Simulation summary

[DFT (r2SCAN)] PbCoFeCr (F-43m, No. 216) (remark: doubtful: the cells may be in different spin or electronic states, so their differences needn't come from the stated change): net moment = 1.4 μB per atom
[HISS] CrZnF6 (R-3, No. 148), uniaxially strained by +2.4% along [0001]: net moment = 0.2 μB per atom
[DFT (r2SCAN)] MoSrF6 (P312, No. 149): net moment = 0.2 μB per atom
[DFT (r2SCAN)] PtMn3 (Pm-3m, No. 221): net moment = 3.1 μB per atom